Simulation summary

At the GGA-PBEsol level, Ta4Ru5Zn(110) (P4/mmm, #123) (4.5 Å film) (remark: doubtful) shows a DOS near EF (about ±0.2 eV) of 0.766 states/eV per atom.
At the HSE level, a film with its surfaces parallel to the (010) planes of Fe2PVO7 (about 8 Å thick ({11-20} on the underlying hexagonal axes), with S for the outermost O) shows an ionization energy of 6.21 eV.
According to HSE, a bromine atom occupying an oxygen lattice site (4-fold site) in Ba4Ta2O9 (P63/m, #176) (1 in 18) has a length of lattice vector a of 6.091 Å, a unit-cell edge length c of 17.11 Å, an average distance from the impurity site to its closest neighbour of 2.884 Å and a relative change in volume per atom of 3.638 %.
At the r²SCAN+D3(BJ) level, neutral interstitial lithium in Li2PdBr6 (P-31m, #162) (27-atom cell) shows a total spin moment per cell of 1 μB and a maximum atom-resolved spin moment of 0.174 μB.
At the r²SCAN level, HfNi2Ru4Zn (Amm2, #38) shows a calculated density of 11.63 g/cm^3, an avg. NN distance rNN of 2.563 Å, a length of lattice vector a of 4.302 Å, a b-axis lattice constant of 5.453 Å, a unit-cell edge length c of 9.317 Å and an average distance d_avg from Ni to the 12 nearest atoms of 2.682 Å.
At the GGA-PBEsol level, Sb substituting for Pb (next to 1 S and 5 Se) in Pb2SeS (P4/nmm) (1 in 16) (remark: doubtful) shows an energy of substitution of 0.73 eV.
At the GGA-PBEsol level, a neutral H interstitial in Zr2In (P63/mmc) (36-atom cell, Zr-rich) shows a defect formation energy of -0.46 eV.
At the HSE level, Heusler VNi2Ga(110) (4.0 Å film) shows a DOS near EF (about ±0.2 eV) of 0.404 states/eV per atom.
According to r²SCAN, a neutral tantalum vacancy (site 3 of 4) in Zr3Ta4C7 (P1, #1) (42-atom cell) has an average displacement of first-nearest-neighbor atoms away from the defect site of 0.087 Å and a largest atomic shift in the host crystal of 0.110 Å.
At the GGA-PBEsol level, CuAuBi2Te6 (Cm) shows a ΔHf of -0.04 eV atom⁻¹.
At the GGA-PBEsol level, InAlSeS (Cm, #8) shows a ΔHf of -0.69 eV atom⁻¹.
At the HSEsol level, Rb2NaMnO4(010) (P21/m, #11) (5.9 Å film) shows a calculated energy band gap of 3.56 eV.
At the GGA-PBEsol level, Fe2Pd2NiPt5 (P1, #1) shows a mean atomic volume of 13.9 Å^3/atom.
According to rMS-RPBEl, the (110) surface of YAlC (Cmcm) (13.0 Å film) has a calculated energy band gap of 0.00 eV.
According to HSEsol+SOC, LaBrI2(001) (P21/m, #11) (7.5 Å film) has a calculated energy band gap of 3.60 eV.
According to GGA-PBEsol, a cadmium atom occupying a silver lattice site in PtAgBi6 (R-3, #148) (1 in 4) has an energy of substitution of 0.05 eV.
According to DFT-LDA, CrMn2Co (P4/mmm, #123) (remark: doubtful: it includes the strain energy of another functional's geometry) has a ΔHf of 0.12 eV atom⁻¹.
According to HSE12, Nb3WC4(11-20) (R-3m, #166) (6.3 Å film) has an E_vac − EF of 4.07 eV.
At the HSE level, the (100) surface of Mg3SSe2 (Immm) (9.5 Å film) shows a calculated energy band gap of 1.90 eV.
According to mBEEF, RuPdGa2(110) (P4/mmm, #123) (6.5 Å film) has a calculated energy band gap of 0.00 eV.
According to HSE, a neutral Yb vacancy in YbAl2Ge2 (P-3m1) (30-atom cell, from the pure elements) (remark: doubtful: it includes the strain energy of another functional's geometry) has a defect formation energy of 3.28 eV.
According to HSE, HfPdAgAl (F-43m, #216) has a DOS near EF (about ±0.4 eV) of 0.314 states/eV per atom.
According to r²SCAN+SOC, a gallium atom occupying a silicon lattice site (site 4 of 4) in Si7C2Ge5 (C2, #5) (1 in 21) (remark: doubtful: it includes the strain energy of another functional's geometry) has an energy of substitution of 0.38 eV.
At the BLYP level, BaCaPd10 (Pmmm, #47) shows a DOS near EF (about ±0.4 eV) of 0.852 states/eV per atom.